First-principles data

At the r²SCAN level, rhombohedral MgB2N2 [R-3m, #166] shows a mean atomic volume of 7.2 Å^3/atom.
According to r²SCAN, tetragonal RbRh8Al6Te2 [P4/mmm, #123] has a mean atomic volume of 17.2 Å^3/atom.
At the HSE06+D3 level, triclinic Tl3In5(OH)16F8 [P-1, #2] shows a mean atomic volume of 10.6 Å^3/atom.
According to GGA-PBEsol, rhombohedral niobium indium carbide [R-3m, #166] has a mean atomic volume of 16.0 Å^3/atom.